Calculated properties

- CuPt-type AlInP2, ε_biax = -2% in the (0001) plane: GFN1-xTB (tight binding) V/N 23 A^3/atom